Simulation summary

trigonal PdAu3Ag5Sn3 (P3m1, no. 156), neutral Pd-site vacancy, 48-atom cell / GAM / average DOS within approximately ±0.4 eV of the Fermi level 0.337 states/eV per atom
tetragonal Au3Ag2 (P4/m, no. 83), neutral Ag-site vacancy, 30-atom cell / r2SCAN meta-GGA / average DOS within approximately ±0.4 eV of the Fermi level 0.253 states/eV per atom
η-carbide Nb3Cr3C / AM05 (remark: doubtful: the average over energy may be far from the value at the Fermi level itself, and can even change the other way) / average DOS within approximately ±0.4 eV of the Fermi level 0.832 states/eV per atom
tetragonal CaZn4Al2 (I4/mmm, no. 139), Ga substituting for Al, 1 in 8 / r2SCAN+SOC / average DOS within approximately ±0.4 eV of the Fermi level 0.369 states/eV per atom
Hf2CSn (R-3m), Zr substituting for Hf, 1 in 14 / MS1 / average DOS within approximately ±0.4 eV of the Fermi level 0.445 states/eV per atom
monoclinic Ag3Al5 (P2/m, no. 10), neutral Ag-on-Al antisite (next to 3 Ag and 9 Al), 32-atom cell / r2SCAN meta-GGA / average DOS within approximately ±0.4 eV of the Fermi level 0.295 states/eV per atom
monoclinic Ru4Al23Pb (Cm, no. 8) / mBEEF / average DOS within approximately ±0.4 eV of the Fermi level 0.291 states/eV per atom
trigonal ordered Zr0.25Ti0.75Zn2 (P3m1, no. 156), neutral Zn-site vacancy (site 1 of 4), 36-atom cell / HSE06 hybrid DFT / average DOS within approximately ±0.4 eV of the Fermi level 0.361 states/eV per atom / spin polarization near E_F -4.40 % / total spin magnetic moment of the cell 17.92 μ_B / largest local magnetic moment (spin contribution) 1.501 μ_B